## GeSi3 (R3m), +2.4% uniaxial strain along [0001]
GGA-PBEsol results
remark: doubtful: the gap is so narrow that the bands may be inverted
electron effective mass m*: 0.27 m0

## CO4Si (C2221), under uniaxial strain of -3.6% in the [001] direction
GGA-PBEsol results
electron effective mass m*: 0.57 m0

## Al5As5In2Sb2 (R3m), (0001)-plane biaxial strain: +1%
GGA-PBE results
remark: doubtful: the gap is so narrow that the bands may be inverted
electron effective mass m*: 0.04 m0

## GeO4Zr (Pmmn)
GGA-PBEsol results
electron effective mass m*: 0.28 m0

## O6ScSn2Ta (Fm-3m), under 5 GPa
LAK results
electron effective mass m*: 0.28 m0

## Mg2PbTe4Zn (R3m), lattice parameters set to Mg2HgZnTe4 values
GGA-PBE results
electron effective mass m*: 0.19 m0

## rutile hafnia, (001)-plane biaxial strain: +1.6%
GGA-PBEsol results
electron effective mass m*: 0.70 m0

## Al4SSe2Te, sheet
PBE+D3(BJ) results
electron effective mass m*: 0.41 m0

## C4SiSn3 (P-43m)
GGA-PBEsol results
remark: doubtful
electron effective mass m*: 1.22 m0

## CdMgO4Zn2 (P3m1), (0001)-plane biaxial strain: -0.5%
GGA-PBE results
electron effective mass m*: 0.15 m0

## SnGe3Se3Te (Pm), +1.5% uniaxial strain along [010], other dimensions held
DFT-LDA results
remark: doubtful
electron effective mass m*: 0.23 m0

## copper iodide (CuI) (P3m1), (0001)-plane biaxial strain: +2%, cell clamped out of plane
r2SCAN+D3(BJ) results
electron effective mass m*: 0.24 m0
lab value: unstrained CuI (γ, zincblende, F-43m): electron mass = 0.3 m_e